Computed values

* α-cristobalite SiO2(101) slab bearing 4.9 single silanols (≡Si-OH) per square nanometer of surface, band of the O-H stretch of weakly hydrogen-bonded OH bonded to Si (one mode per cell) at the reacting site before the step Hf-O-H* + SiMe3(NMe2) → Hf-O-SiMe3* + HNMe2 (earlier: HfCl4 binds at O-H and loses Cl as HCl, then H2O replaces the grafted group's Cl with OH, releasing HCl (three times)), in-plane cell area of 1.6 nm²: r2SCAN+rVV10 bond length averaged over the stretching bonds 0.969 angstrom, Cartesian interatomic force constant along the bond 46.8 eV/Å², H···O hydrogen bond distance 2.29 angstrom